DFT results

With r²SCAN+U, we obtain for Ca2 Fe1 O6 Os1 [P2₁/c] an E_compound − E_competing phases of 26 meV atom⁻¹.
Calculations on Ca2 Cd1 Sb2 [Pnma] with HSE06+D3 yield a calculated Eg of 0.57 eV.
Calculations on the (001) Os2 Ru1 Zr6 surface [I4/mcm] with DFT-r2SCAN yield a workfunction of 3.83 eV.
With DFT-r2SCAN, we obtain for La1 O6 Sb1 Si1 [P312] (temperature: 300, grain: 20) a κL along c at room temperature (r2SCAN-BTE) of 8.04 W/m-K.